Calculated properties

Formula  System  Theory  Remark  Transition level above valence band of 4H-SiC (0/-1) [eV]  Transition level above valence band of 4H-SiC (0/-2) [eV]
N on Si's site with added H near the interface of nitrided SiO2 on 4H-SiC(11-20)  site 2.3 Å into 4H-SiC from slab interface 1  HSE06  one site in one model; one charge is only metastable; the passivant doesn't stay bonded at the defect; includes a wider rearrangement of the stack; this method missed its lab check  5.84  4.36